Simulation summary

Crystal	System	Theory	Remark	Result
interstitial H near the interface of SiO2 on Si(110)	5.2 Å into the amorphous SiO2 from interface 2, bonded to 1 O at charge +1, bonded to 1 Si at charge -1	HISS	one site in one model; a metastable level in HSE06; a lower state of another sort isn't counted; its depth differs with its charge; the same calculation in HSE06 missed its lab check	thermodynamic charge-state transition energy (0/-1) from the top of the silicon valence band 0.97 eV
H interstitial near the Si(001) interface with Si$_4$O$_5$N$_2$	1.3 Å into Si from interface 1, 1 Si bonds at q = +1, 1 Si bonds at q = -1	HISS	one site in one model; includes a wider rearrangement of the stack; not converged with the cell's size; its depth differs with its charge; the same calculation in HSE06 missed its lab check	thermodynamic charge-state transition energy (+1/-1) from the top of the silicon valence band 0.76 eV
dangling bond on a Si atom back-bonded to two Si atoms and one O atom near the HfO$_2$/SiO$_2$/Si(001) interface (model 2)	0.6 Å from the bottom SiO$_2$/Si(001) interface (interface 4), on the Si side	HISS	one site in one model; the same calculation in HSE06 failed its lab check	thermodynamic charge-state transition energy (+1/0) from the top of the silicon valence band 0.31 eV
near-interfacial V_O (H added) in HfO$_2$/Si(001)	0.3 Å into the amorphous HfO2 from interface 1, the upper (001) face of Si against HfO2	r2SCAN meta-GGA	one site in one model; the passivant doesn't stay bonded at the defect; includes a wider rearrangement of the stack; its depth differs with its charge; the same calculation in HSE06 missed its lab check	thermodynamic charge-state transition energy (+3/+1) from the top of the silicon valence band 0.57 eV